Computed values

Calculations on Nb16S in P4/mmm (no spin) with DFT (r2SCAN) yield a crystal density of 8.15 g/cc, an E_coh of 6.26 eV atom⁻¹ and a DOS at the Fermi level of 1.075 per eV per atom.

Calculations on Ba5(PO4)3F (barium fluoride phosphate) in P6_3/m with r²SCAN+rVV10 yield a crystal density of 4.79 g/cc, a signed distance to the hull of all other phases (positive above) of 10 meV/atom and an E_coh of 5.99 eV atom⁻¹.

Calculations on TlBO3 in R-3c with r²SCAN+rVV10 yield a crystal density of 7.65 g/cc, a signed distance to the hull of all other phases (positive above) of -43 meV/atom and an E_coh of 5.16 eV atom⁻¹.

With DFT (r2SCAN), we obtain for ScWO4 in P-1 a crystal density of 7.06 g/cc, a signed distance to the hull of all other phases (positive above) of 37 meV/atom and an E_coh of 6.79 eV atom⁻¹.

With r²SCAN+rVV10, we obtain for Y2Bi2O in C2/m a crystal density of 7.97 g/cc, a signed distance to the hull of all other phases (positive above) of 94 meV/atom, an E_coh of 5.18 eV atom⁻¹ and a DOS at the Fermi level of 0.22 per eV per atom.

Calculations on MgCdGe in P-62m with DFT (r2SCAN) yield a crystal density of 5.63 g/cc, a signed distance to the hull of all other phases (positive above) of 126 meV/atom, an E_coh of 2.27 eV atom⁻¹ and a DOS at the Fermi level of 0.24 per eV per atom.

With DFT (r2SCAN), we obtain for LiZr63 in Im-3m a crystal density of 6.48 g/cc, a signed distance to the hull of all other phases (positive above) of 112 meV/atom, an E_coh of 5.51 eV atom⁻¹ and a DOS at the Fermi level of 1.44 per eV per atom.

Calculations on V54O in P-4m2 (NSP calculation) with DFT (r2SCAN) yield a crystal density of 6.34 g/cc, an E_coh of 4.70 eV atom⁻¹ and a DOS at the Fermi level of 1.501 per eV per atom.